Calculations on a 3-atom Sb cluster on bare wurtzite ZnO(10-10) (unreacted with the surface) with r2SCAN+rVV10 (remark: this method missed its lab check) yield an energy of the heaped or upright form less the flat-lying form of 0.91 eV.